Pd ad-cluster of 6 atoms on Ru(0001), lowest-energy 3D or upright configuration by r2SCAN+rVV10 → shortest Pd-Pd distance within the cluster 2.56 Å, shortest distance to a surface Ru atom 2.59 Å, net Bader charge on the cluster -0.71 e, net Hirshfeld spin moment on the cluster 0.0 μB, adhesion energy against the free cluster frozen in this shape (positive if bound) 13.89 eV